Calculated properties

An ultrathin sheet of B2O9S2 was studied in HSE12s, where its electron affinity (EA) equals 1.77 eV.